{"compound": "Mg5SSe4", "space_group": "I-4", "method": "PBEsol", "B0 [GPa]": 50}
{"compound": "Sr₂Pd₆Sn", "space_group": "C2/m", "method": "PET-OMat-S (machine-learned potential)", "B0 [GPa]": 85}